Simulation summary

crystal & case & method & remark & Franck–Condon relaxation energy in charge state +2 after a vertical transition from charge state +1 [eV] & Huang–Rhys factor for lattice relaxation after the charge-state change +1 → +2, evaluated in charge state +2 & effective harmonic phonon energy of the q = +2 potential energy curve in the +2/+1 configuration coordinate diagram [meV] & effective harmonic phonon energy of the q = +1 potential energy curve in the +2/+1 configuration coordinate diagram [meV] \\
\hline
baddeleyite-type HfO2 & pair made of H in an interstitial position and H in an interstitial position, net spin moment: 0 μB for charge +2, 1 μB for charge +1 & HISS & one charge is never the lowest (negative U); the pair isn't bound at some charges; such values missed their lab check & 1.11 & 27 & 34 & 31 \\